Simulation summary

Crystal, Case, Method, Remark, Stored defect energy after relaxation [eV]
WS2, "knocked-on tungsten atom, 2H polytype, bonded to 6 S, 150-atom cell at 0 K, at r2SCAN+rVV10's lattice, kicked along [-1 0.52 0.48 0.11], 36° from pointing at a bonded neighbour, on a line that passes 0.9 Å from the W atom 3.0 Å ahead, one trajectory after a recoil of 35.7 eV", r²SCAN, "not checked against measurements; run without spin, though a magnetic state lies lower", 8.28